Calculated properties

According to ωB97M-V//ωB97X-D3(BJ), the gas-phase reaction IrF6 + N2H4 → Ir(NH2NH)F5 + HF (remark: this method missed its lab check on transition metals' reaction enthalpies; spin-contaminated; strong spin-orbit coupling is left out) has a heat of reaction ΔH at 298 K of -240.8 kJ mol⁻¹, a reaction Gibbs free energy (T = 100 °C, p = 1 bar) of -240.7 kJ mol⁻¹, a reaction Gibbs free energy (T = 200 °C, p = 1 bar) of -240.8 kJ mol⁻¹, a reaction Gibbs free energy (T = 300 °C, p = 1 bar) of -241.1 kJ mol⁻¹ and a reaction Gibbs free energy (T = 400 °C, p = 1 bar) of -241.6 kJ mol⁻¹.
At the DFT-HSE06 level, monoclinic (P21/c) ZrO2 with Ge on 6.25% of the cation sites and uncompensated vacancies on 1.56% of the O sites (stress-free, one quasi-random Zr30Ge2O63 cell) (remark: not checked against measurements) shows a ⟨ε^S⟩, static relative permittivity of 19.0, a direction-averaged optical permittivity of 4.53, a lowest principal static dielectric constant at constant strain of 16.7, an intermediate principal static dielectric constant (strain-clamped) of 19.5 and an ε_max^S (static, largest principal value) of 21.0.
According to r2SCAN ΔSCF, the Se_{Si} defect in silicon (Si) (charge +2, atom: Si with 3 Si at 2.35 Å and 1 Se at 2.51 Å, 2.5 Å from the defect) (remark: such values missed their lab check; one k-point can split like atoms by about 0.3 eV; the frozen core may make Si's shifts 10 to 20% too large; less sure, as charge may have moved towards the hole) has a Si 2p XPS chemical shift relative to the defect-free host of 1.42 eV and a core-hole screening component of the silicon 2p XPS chemical shift vs. the defect-free crystal of -0.09 eV.
At the HSE06 ΔSCF on r2SCAN geometries level, an In atom (with a share of the trapped electrons; neighbours O at 2.12, 2.14, 2.20 and 2.63 Å; nearest metal In at 2.69 Å; 2.9 Å from the defect) at interstitial H (charge -1; as a hydroxyl; nearest metals In at 2.4 Å, In at 2.4 Å, In at 2.5 Å, In at 2.9 Å and Ga at 3.0 Å) in amorphous In-Ga-Zn oxide (In:Ga:Zn = 4:1:1) (remark: not checked against measurements; a learned potential made the glass; metals trap two of the electrons, and in HSE06 such forms are almost never as stable as charge +1; includes a lasting rearrangement of the glass; without the cell's charged background, about 0.2 eV higher per unit of positive charge) shows an In 3d core-level binding energy shift relative to the In average in the defect-free film of 0.16 eV.
According to a collision-limit estimate on PBE0-D3(BJ), the gas-phase reaction Fe(CO)3 → Fe(CO)2 + CO (remark: not checked against measurements) has a log10 k∞ (s⁻¹), upper bound, 200 °C of 1.4, a log10 k∞ (s⁻¹), upper bound, 300 °C of 4.2 and a log10 k∞ (s⁻¹), upper bound, 400 °C of 6.1.
At the LAK with a full core hole on r2SCAN geometries level, an O atom (neighbours Zn at 2.00 Å (which has 4 O), In at 2.13 Å (6 O), In at 2.13 Å (6 O), In at 2.61 Å (6 O)) in a-InGaZnO (In:Ga:Zn = 2:1:2) (melt-quench model no. 3, without defects, 1 eV smearing, energy calibration from the experimental ZnO peak position) (remark: not checked against measurements; a learned potential made the glass) shows an O K-edge absorption cross section at the 1st of 3 peaks of 1.15 Mb, an O K-edge XANES peak height (absolute cross section, 2nd of 3 peaks) of 0.77 Mb and a peak absorption cross section σ_peak at the oxygen K edge (3rd peak out of 3) of 0.67 Mb.
According to B2GP-PLYP-D3(BJ)//ωB97X-D3(BJ), the gas-phase dissociative ionization e⁻ + TiCpMe3 → TiCpMe2⁺ + CH3 + 2 e⁻ (remark: not checked against measurements) has a thermochemical threshold at 0 K of 8.97 eV.
At the DFT-r2SCAN level, an O atom (bonded to 1 Ga and 2 Zn; 2.65 Å from the defect) at interstitial H (charge -1; as a hydroxyl; nearest metals Zn at 2.4 Å, Zn at 2.5 Å, Ga at 2.5 Å, Ga at 2.8 Å and In at 3.2 Å) in amorphous In-Ga-Zn oxide (In:Ga:Zn = 1:1:4) (remark: such values missed their lab check; a learned potential made the glass; it may ionize in a larger cell; metals trap two of the electrons, and in HSE06 such forms are almost never as stable as charge +1; includes a lasting rearrangement of the glass) shows a ¹⁷O QCC (C_Q) of -3.75 MHz and an asymmetry ηQ of the quadrupole coupling tensor of 0.73.
At the r2SCAN+rVV10//rev-vdW-DF2 level, the surface reaction Al(C2H5)3F_ads → Al(C2H5)2F_ads + C2H5_ads on RuAl(100), Al termination (remark: the same calculation in rev-vdW-DF2 missed its lab check; no saddle, as the path falls straight to the products; the top lies below the separated reactants or products) shows an energy barrier of the proposed pathway from the adsorbed reactant of -0.16 eV.
At the LAK on r2SCAN geometries level, an O atom (bonded to 3 Ga; 2.64 Å from the defect) at interstitial H (charge -1; as H on metal; nearest metals Ga at 1.6 Å, Ga at 2.0 Å, Ga at 2.4 Å, In at 3.1 Å and Ga at 3.2 Å) in amorphous In-Ga-O with In:Ga = 1:5 (remark: such values missed their lab check; a learned potential made the glass; usually not the lowest form at this charge) shows a ¹⁷O QCC (C_Q) of 4.39 MHz.
At the HSE06+D3(BJ)//r2SCAN+rVV10 level, Ag_2 on single-layer WS2 (most favorable adsorption geometry found, cluster unreacted with the surface) (remark: the same calculation in r2SCAN+rVV10 missed its lab check) shows a per-atom dissociation energy of the supported cluster into isolated adatoms of 0.57 eV, a detachment energy of one atom to an isolated adatom of 1.14 eV and a mean adsorption energy per atom relative to free atoms (positive = exothermic) of 1.28 eV.
At the DFT-r2SCAN level, La substituting for Ir at the unstable stacking fault for 1/6[11-2] slip on (111) in iridium (Ir) (space group No. 225) shows a lanthanum Bader net charge at the nearest site to the fault plane of 1.29 e, a nearest-neighbour distance of La at the site closest to the fault plane of 2.757 Å, a Q_Bader(La), far from the fault of 1.27 e, a shortest bond length of La in the bulk-like region away from the fault of 2.797 Å and a defect relaxation volume away from the fault, in the bulk-like region of 12.5 Å3.